Simulation summary

Task: estimate the PET-OMat-S (machine-learned potential) result for hexagonal Mg₃RhPt₂In₃ (space group P6̄2m).
Answer: minimum optical phonon frequency ω_min at the Γ point (imaginary modes negative) 64.99 cm^-1